Calculated properties

Ag3BO3 (R-3c) by r²SCAN -> single-axis rms displacement u_rms (Ag, 0 K) 0.048 angstrom, single-axis rms displacement u_rms (B, 0 K) 0.058 angstrom, single-axis rms displacement u_rms (O, 0 K) 0.069 angstrom
TlYTe₂ (thallium yttrium telluride) (R-3m) by r2SCAN+rVV10 -> single-axis rms displacement u_rms (Tl, 0 K) 0.045 angstrom, single-axis rms displacement u_rms (Y, 0 K) 0.042 angstrom, single-axis rms displacement u_rms (Te, 0 K) 0.040 angstrom
FeZr₃F₁₅ (iron zirconium fluoride) (R-3c) by r2SCAN+U -> single-axis rms displacement u_rms (Fe, 0 K) 0.038 angstrom, single-axis rms displacement u_rms (Zr, 0 K) 0.032 angstrom, single-axis rms displacement u_rms (F, 0 K) 0.062 angstrom
La₃BiO₇ (lanthanum bismuth oxide) (Cmcm) by r²SCAN -> single-axis rms displacement u_rms (La, 0 K) 0.034 angstrom, single-axis rms displacement u_rms (Bi, 0 K) 0.026 angstrom, single-axis rms displacement u_rms (O, 0 K) 0.063 angstrom
Ba₆Ni₅O₁₅ (barium nickel oxide) (R32) by r2SCAN+U -> single-axis rms displacement u_rms (Ba, 0 K) 0.036 angstrom, single-axis rms displacement u_rms (Ni, 0 K) 0.037 angstrom, single-axis rms displacement u_rms (O, 0 K) 0.057 angstrom
KTeOF₃ (P4₂/n) by r²SCAN -> single-axis rms displacement u_rms (K, 0 K) 0.066 angstrom, single-axis rms displacement u_rms (Te, 0 K) 0.039 angstrom, single-axis rms displacement u_rms (O, 0 K) 0.062 angstrom, single-axis rms displacement u_rms (F, 0 K) 0.076 angstrom
In₈SbAs₇ (F-43m) by r2SCAN+rVV10 -> single-axis rms displacement u_rms (In, 0 K) 0.042 angstrom, single-axis rms displacement u_rms (Sb, 0 K) 0.040 angstrom, single-axis rms displacement u_rms (As, 0 K) 0.043 angstrom
Y₂CBr₂ (R-3m) by r2SCAN+rVV10 -> single-axis rms displacement u_rms (Y, 0 K) 0.037 angstrom, single-axis rms displacement u_rms (C, 0 K) 0.061 angstrom, single-axis rms displacement u_rms (Br, 0 K) 0.044 angstrom
Zn₂ScSbO₆ (R3) by r²SCAN -> single-axis rms displacement u_rms (Zn, 0 K) 0.044 angstrom, single-axis rms displacement u_rms (Sc, 0 K) 0.040 angstrom, single-axis rms displacement u_rms (Sb, 0 K) 0.028 angstrom, single-axis rms displacement u_rms (O, 0 K) 0.055 angstrom
Gd4B4O11F2 (C2/c) by r²SCAN -> single-axis rms displacement u_rms (Gd, 0 K) 0.031 angstrom, single-axis rms displacement u_rms (B, 0 K) 0.050 angstrom, single-axis rms displacement u_rms (O, 0 K) 0.053 angstrom, single-axis rms displacement u_rms (F, 0 K) 0.065 angstrom
CrSbSe4 (C2/m) by r2SCAN+rVV10 -> single-axis rms displacement u_rms (Cr, 0 K) 0.043 angstrom, single-axis rms displacement u_rms (Sb, 0 K) 0.037 angstrom, single-axis rms displacement u_rms (Se, 0 K) 0.042 angstrom
ZnZrF₆ (zinc zirconium fluoride) (R-3) by r²SCAN -> single-axis rms displacement u_rms (Zn, 0 K) 0.043 angstrom, single-axis rms displacement u_rms (Zr, 0 K) 0.037 angstrom, single-axis rms displacement u_rms (F, 0 K) 0.070 angstrom
Ba₂LaAsO₆ (Fm-3m) by r²SCAN -> single-axis rms displacement u_rms (Ba, 0 K) 0.038 angstrom, single-axis rms displacement u_rms (La, 0 K) 0.030 angstrom, single-axis rms displacement u_rms (As, 0 K) 0.032 angstrom, single-axis rms displacement u_rms (O, 0 K) 0.062 angstrom
BaMnSe₂ (barium manganese selenide) (P2₁/c) by r2SCAN+rVV10 -> single-axis rms displacement u_rms (Ba, 0 K) 0.041 angstrom, single-axis rms displacement u_rms (Mn, 0 K) 0.052 angstrom, single-axis rms displacement u_rms (Se, 0 K) 0.047 angstrom
MgS₂O₆F₂ (P-3) by r2SCAN+rVV10 -> single-axis rms displacement u_rms (Mg, 0 K) 0.055 angstrom, single-axis rms displacement u_rms (S, 0 K) 0.046 angstrom, single-axis rms displacement u_rms (O, 0 K) 0.066 angstrom, single-axis rms displacement u_rms (F, 0 K) 0.070 angstrom
Ca₂NiWO₆ (calcium nickel tungsten oxide) (P2₁/c) by r2SCAN+U -> single-axis rms displacement u_rms (Ca, 0 K) 0.048 angstrom, single-axis rms displacement u_rms (Ni, 0 K) 0.038 angstrom, single-axis rms displacement u_rms (W, 0 K) 0.026 angstrom, single-axis rms displacement u_rms (O, 0 K) 0.055 angstrom